{"compound": "tantalum mononitride", "space_group": "No. 189", "system": "substitutional Co impurity at the Ta site (Co_Ta), most stable of the symmetry-inequivalent sites, chemical-potential limits from the pure elements or the onset of spontaneous vacancies, other compounds neglected", "method": "RPBE on r2SCAN geometries", "remark": "not checked against measurements; may not be converged with the cell's size", "defect formation energy of dissolved Co, Ta-rich chemical potentials, bulk Co reference [eV]": 2.85, "defect formation energy of dissolved Co, N-rich chemical potentials, bulk Co reference [eV]": 0.88}
{"compound": "bixbyite indium(III) oxide", "system": "substitutional Rh impurity at the In site (Rh_In), In site surrounded by 6 O atoms averaging 2.18 Å away, m_tot(q = +2) = 2 μB, m_tot(q = +1) = 1 μB", "method": "DD-r2SCAN", "remark": "the carrier changes its orbital on the way; such barriers missed their lab check, and real ones can be far lower", "classical electron-capture energy barrier from the crossing of the configuration-coordinate curves, initial charge +2 [eV]": 0.79, "Marcus electron-capture barrier, q = +2 [eV]": 1.07}
{"compound": "pentatitanium trisilicide", "space_group": "No. 193", "system": "vacancy-mediated migration of Nb, occupying the Ti lattice site, associated with a missing Ti atom", "method": "optB86b-vdW on r2SCAN geometries", "remark": "not checked against measurements; activation energies built on it missed their lab check", "migration energy along [001] [eV]": 3.02, "Em (3D), upper bound [eV]": 3.56, "energy of the highest solute–vacancy exchange transition state above the lowest-energy solute–vacancy pair [eV]": 1.89}
{"compound": "amorphous SiO2 with a surface OH density of 4.1 nm⁻²", "system": "reaction O-H* + O-La(C5H5)2* → (O)2La(C5H5)* + CpH (later ligand exchange; following O-H* + LaCp3 → O-La(C5H5)2* + CpH; the grafted La is bonded to one O and two OH of the surface), cell area 1.45 nm²", "method": "HSE06-D3(BJ)//r2SCAN+rVV10", "remark": "one patch of a glass that a learned potential made", "calculated HOMO–LUMO gap of the thin slab before reaction (including surface states) [eV]": 4.58, "vacuum-referenced highest occupied level of the unreacted slab [eV]": -6.28, "lowest unoccupied eigenvalue of the slab prior to the step (E_vac = 0) [eV]": -1.70, "calculated band gap Eg of the thin slab with surface states at the transition-state geometry [eV]": 4.50, "calculated E_LUMO − E_HOMO of the thin slab after the step (surface states counted, any volatile product removed) [eV]": 4.59, "top of the slab's occupied states referenced to vacuum after the step once any gaseous product has left [eV]": -6.58}
{"compound": "SiF/HfSi(210) (Si termination, lattice parameters b < c < a)", "method": "RPBE//rev-vdW-DF2", "remark": "the same calculation in rev-vdW-DF2 missed its lab check; some starts fell apart, so it may be short-lived", "E_form (ref. HF(g), SiH4(g), H2(g)) [eV]": -0.67}
{"compound": "niobium metal", "space_group": "No. 229", "system": "Zn impurity", "method": "optB86b-vdW on r2SCAN geometries", "remark": "the same calculation in r2SCAN missed its lab check", "Q_int (equilibrium, from the most stable site) [eV]": 3.23}
{"compound": "hydroxylated α-Al2O3(0001) surface with 15.3 bridging OH groups per nm²", "system": "C atom (in a molecule with no bond to the surface; bonded to 3 H and C; one of 3 alike) of intact adsorbed dicobalt hexacarbonyl tert-butylacetylene, adsorbed at an areal density of 0.73/nm²", "method": "PBEsol ΔSCF on r2SCAN+rVV10 geometries", "remark": "its lab check passed, but had no case like this", "BE(C 1s) relative to E_vac of the surface prior to adsorption (single-line experimental calibration) [eV]": 289.46}
{"compound": "amorphous In-Ga mixed oxide with a molar In-to-Ga ratio of 1:5", "system": "Ga atom (bonded to 5 O at 1.86 to 2.20 Å), defect-free, melt-quenched sample 4", "method": "LAK on r2SCAN geometries", "remark": "such values missed their lab check; a learned potential made the glass", "NQCC C_Q for Ga-71 [MHz]": -27.6}
{"compound": "the reaction Ti(N(CH3)2)4(g) + 2 SiHCl3(g) → TiSi2(s) + 4 HCN(g) + 4 CH4(g) + 6 HCl(g)", "method": "ωB97M-V with measured sublimation enthalpies and rev-vdW-DF2's formation energy of the solid", "remark": "this method missed its lab check", "reaction enthalpy ΔH at T = 298 K [eV]": 7.61}
{"compound": "polar orthorhombic (Pca21) ZrO2 with Y on 6.25% of the cation sites and W on 3.12% of the cation sites", "system": "stress-free, one quasi-random Zr29Y2WO64 cell, uniform polarization reversal through the tetragonal structure", "method": "r2SCAN+rVV10", "mean displacement of the anion sublattice relative to the cation sublattice [angstrom]": 0.568, "mean effective charge of an anion over its switching displacement [e]": -1.97}
{"compound": "tantalum trialuminide", "space_group": "No. 139", "system": "D022 structure, uniaxial tension along [001] at a constant hydrostatic pressure of 8 GPa, all other stress components relaxed, stress and strain measured from the hydrostatic state", "method": "DFT (r2SCAN)", "volumetric strain at a tensile strain of 15% [%]": 11.2}
{"compound": "fluorinated hexagonal wurtzite (P6_3mc) ZnO(10-10) with 11.9 F/nm²", "system": "ligand transfer F* + Sn(CH3)4 → CH3* + SnF(CH3)3, which hands CH3 to a top Zn atom (originally bonded to 4 F and 1 O), 1.34 nm² supercell", "method": "rev-vdW-DF2//r2SCAN+rVV10", "remark": "r2SCAN+rVV10 missed its lab check on barriers; a more strongly bound state lies off this path; the surface is metastable, as it has a lower form", "overall barrier height with desorption, max(Ej − Ei) for state j after state i [eV]": 0.79}